Simulation summary

Heusler Co₂MnGe(1 1 0) surface by PET-MAD, on structures that it relaxed and DFT didn't (remark: on (110), next to Co and Mn) -> energy barrier for N₂(ads) dissociation from a machine learning force field (MLFF), with structures optimised by the same model 0.73 eV, MLIP transition-state energy for N₂ dissociation on MLIP-relaxed structures -0.60 eV